compound  space group  system  lab value  method  remark  result
Sr2HfSe4  P21/m  -  -  evGW@r2SCAN  -  calculated E_g 3.59 eV
Ti4AgIn3  I4/mmm  neutral Ag vacancy, supercell size: 32 atoms  -  r²SCAN  -  average outward displacement of the defect's nearest neighbors -0.012 Å; maximum host-atom displacement 0.035 Å
VIr2(001) surface  I41/amd  t_film = 11.5 Å  -  DFT-LDA  doubtful: it includes the strain energy of another functional's geometry  specific surface energy 3.74 J m-2
MnN  I4/mmm  Li at the Mn position, substituted fraction x = 1/16  -  GGA-PBEsol  -  density of electronic states g(E) within roughly 0.4 eV on either side of the Fermi level 0.524 states/eV per atom; spin polarization P close to the Fermi level 1.20 %; total spin magnetic moment of the cell 4.432 μB; largest atomic spin magnetic moment 2.749 μB
BaAu2AlSn  P4/nmm  -  -  r2SCAN+D3(BJ)-ATM  -  density of electronic states g(E) within roughly 0.4 eV on either side of the Fermi level 0.439 states/eV per atom
NbAu2  P6/mmm  Ge at the Nb position, substituted fraction x = 1/9  -  r²SCAN  -  lattice parameter along the a axis 4.676 Å; lattice constant c 2.743 Å; mean dopant–neighbour distance over the 14 closest atoms 2.996 Å; change in average atomic volume 0.598 %
Hf4ZrTiN6  P3  neutral N interstitial, supercell size: 36 atoms  -  HSE  -  density of electronic states g(E) within roughly 0.4 eV on either side of the Fermi level 0.199 states/eV per atom
MgZn7S7Se  P3m1  Br substituting for S (site 6 of 7), 1 in 21  -  r2SCAN+D3(BJ)-ATM  -  substitution energy E_sub 2.40 eV
ZrCo5  F-43m  neutral Zr vacancy, 24-atom cell  -  r²SCAN  -  average outward displacement of the defect's nearest neighbors -0.092 Å; maximum host-atom displacement 0.226 Å
IrCo6Pt  Pmmm  neutral Pt vacancy, 32-atom cell, μ_i = μ_i(pure element)  -  PET-OMat-S (machine-learned potential)  -  formation energy 1.67 eV
CdInGaSe2Te2  C2  -  -  LC-ωPBE+SOC  -  calculated max. energy gap near E_F 5.893 eV; calculated HOMO-LUMO gap 5.893 eV
Si(010) surface  P21/m  film thickness: 9.6 Å, termination: H  -  HSE  -  E_vac − E_CBM 3.01 eV
Ir4Co  R-3m  -  -  PET-OMat-S (machine-learned potential)  -  heat of formation 0.02 eV atom⁻¹
c-Zr3N4  I-43d  Cu substituting for Zr, 16.7% Cu  undoped Zr3N4 (cubic (c-Zr3N4), I-43d): band gap = 1.6 eV  HLE17  -  calculated max. energy gap near E_F 0.948 eV; calculated HOMO-LUMO gap 0.000 eV
PbSnS2  P21/c  -  -  rVV10  -  volume 26.7 Å³ per atom
IrCo2Ni  P4/mmm  Mn at the Co position, with 25% manganese  -  vdW-DF-cx  -  density of electronic states g(E) within roughly 0.4 eV on either side of the Fermi level 1.363 states/eV per atom; spin polarization P close to the Fermi level -3.85 %; total spin magnetic moment of the cell 8.585 μB; largest atomic spin magnetic moment 2.666 μB